Computed values

formula	symmetry	system	functional	remark	result	expt.
Nb2TiRe	P2/m	-	PW91	-	theoretical band gap 0.00 eV	-
TlGeI3	R3m	-	r2SCAN	-	electron effective mass 0.33 m_e	-
PdBrCl	Cc, #9	[100] axis strained uniaxially by +2%	HSE06@PBE	-	theoretical smallest direct gap 2.421 eV	-
Zr3NbMo2N6	Cm	+0.5% biaxial strain in the (010) plane	r2SCAN	-	volume 11.6 Å³/atom	-
InGaSe2	-	sheet	LDA	-	theoretical band gap 1.79 eV	-
cubic perovskite SrTaO3	-	-	r2SCAN	-	volume 13.2 Å³/atom	-
zirconium dioxide	P4_2/nmc, #137	-0.75% (110) biaxial strain	PBEsol	-	theoretical band gap 3.98 eV	unstrained ZrO2 (tetragonal, P42/nmc): band gap 5.8 eV
Mo2SSe3	-	free-standing 2D crystal, +2% uniaxial strain along the shortest lattice vector	r2SCAN	doubtful	electron affinity 4.03 eV	-
Co3NiSi8	I4/mmm	+1% biaxial strain in the (001) plane	GFN1-xTB (tight binding)	-	energy relative to the unstrained cell 1.330 meV/atom; mean in-plane stress, positive in tension 1.534 GPa	-
SiGe	Cm	-1.5% uniaxial strain along [100]	PET-OMat-S (machine-learned potential)	-	energy relative to the unstrained cell 2.388 meV/atom; uniaxial stress, positive in tension -2.166 GPa	-
Al8P3As5	Cm, #8	ordered Cm structure with 54% unlike-atom pairs	PBE	-	formation energy -0.53 eV/atom	-
LiZnF3	Cmcm	at 16 GPa	PBE	-	lattice constant a 2.791 Å; lattice constant b 9.099 Å; lattice constant c 7.142 Å; density 4.736 g/cm³; mean distance to the nearest neighbour 1.975 Å	-
germanium(II) oxide	-	free-standing 2D crystal	PBE	without LO-TO splitting	highest zone-center phonon 543 cm-1	-
Bi2RuFeO6	R3, #146	[0001] axis strained uniaxially by +3%	PBE	-	density of states within about 0.2 eV of the Fermi level 0.670 states/eV per atom; spin polarisation near the Fermi level 44.39 %; largest spin moment on one atom 3.486 μB; energy relative to the unstrained cell 1.958 meV/atom; uniaxial stress, positive in tension 1.892 GPa	-
BaTaO3	Pm-3m, #221	+2% (111) biaxial strain	rev-vdW-DF2	-	volume 14.1 Å³/atom	-
PdAuBi4Sb4	C222, #21	-	PBE	-	volume 28.8 Å³/atom	-